Mg5ZnO6 (space group C2/m), Au substituting for Mg (site 3 of 3), 10% Au by HSE06@PBE (remark: doubtful) => calculated maximum bandgap in the neighbourhood of the Fermi energy 1.537 eV
InN4Sc3 (space group Pm-3m) by DFT-r2SCAN => θ_D^el 748.6 K